Simulation summary

Formula & Symmetry & Method & Formation energy [eV/atom] \\
\hline
Mg13Fe & C2/m & DFT (r2SCAN) & 0.1 \\